- Zn2Cd6Se5Te3 (P3m1): HSE06 computed electronic band gap 0.89 eV
- InTe2 (P-3m1), biaxial ε_∥ = +1%, (10-10) plane: HSEsol computed electronic band gap 0.00 eV
- SrSnZr2O6 (R3): HSE06 computed electronic band gap 4.07 eV
- BeCuGaSe3 (Cc): PBE0 computed electronic band gap 2.78 eV
- MoPdPt (Cmmm): HISS computed electronic band gap 0.00 eV
- Mg3HgS3Te (R3m), same cell size and shape as HgCd3S3Te: PBEsol (remark: doubtful: the gap is so narrow that the bands may be crossed or inverted) computed electronic band gap 0.11 eV
- Ba6TiO8 (Fm-3m): evGW@r2SCAN computed electronic band gap 3.41 eV
- V3SiO (Cmcm): HISS computed electronic band gap 0.00 eV
- CuV7 (I4/mmm): MVS computed electronic band gap 0.00 eV
- La6PAs5 (C2/m), [001], [010] shear strain component = +1.5%: HSE06 computed electronic band gap 0.00 eV
- Au4MnNb5 (P4/mmm): HISS computed electronic band gap 0.00 eV
- Ga2AlAg3S6 (P31m), P31m-type order, 33% pairs of dissimilar atoms: HSEsol computed electronic band gap 1.82 eV